Simulation summary

Mo (molybdenum) in Im-3m, Cu-F complex (substitutional Cu and off-center substitutional F on two Mo sites), supercell of 108 sites, pair distance 2.58 Å, ideal sites 2.73 Å apart, 1 shared host neighbour, F with 4 neighbouring Mo by r²SCAN (remark: this method missed its lab check on indium's pairs in Cu and Ag; may include binding to the vacancy beside F; the interaction reaches far, so further shells and periodic images may matter) -> E_bind (> 0 attractive, < 0 repulsive) 0.556 eV
Cu in Fm-3m, Co-Co pair (Co on Cu's site), 108-site supercell, 2.52 Å apart, on lattice sites 2.53 Å apart, sharing 4 host neighbours, parallel moments by RPBE on rescaled r²SCAN geometries (remark: the same calculation in r2SCAN missed its lab check on indium's pairs in Cu and Ag) -> E_bind (> 0 attractive, < 0 repulsive) 0.175 eV
Ru (elemental ruthenium) in P63/mmc, Mn_Ru-N_i pair, 96-site cell, 1.78 Å separation, no common host neighbours, N with 3 Ru neighbours by PBEsol on rescaled r²SCAN geometries (remark: not checked against measurements; the functionals find different magnetic states) -> E_bind (> 0 attractive, < 0 repulsive) 0.368 eV
Co (cobalt metal) in Fm-3m, Mn-F complex (substitutional Mn and off-center substitutional F on two Co sites), 108-site supercell, pair separation 2.94 Å, lattice-site separation 2.48 Å, no common host neighbors, F coordinated by 4 Co by RPBE on rescaled r²SCAN geometries (remark: the same calculation in r2SCAN missed its lab check on indium's pairs in Cu and Ag; may include binding to the vacancy beside F) -> E_bind (> 0 attractive, < 0 repulsive) 0.053 eV
NiAl in Pm-3m, F-O pair (F off-centre on a vacant Ni site and O off-centre on a vacant Ni site), CsCl type structure, 108-site supercell, 4.52 Å apart, on lattice sites 4.96 Å apart, sharing no host neighbours, F beside 2 Al, O beside 4 Al and 1 Ni by RPBE on rescaled r²SCAN geometries (remark: not checked against measurements; may include binding to the vacancies beside the guests; the interaction reaches far, so further shells and periodic images may matter) -> E_bind (> 0 attractive, < 0 repulsive) 0.178 eV